Computed values

As2 Ga4 In1 P3 (R3m), (101̄0) in-plane biaxial strain of +2% by GFN1-xTB (tight binding) => volume 24.0 Å³/atom
RuAl5 (R-3c) by PET-OMat-S (machine-learned potential) => volume 15.0 Å³/atom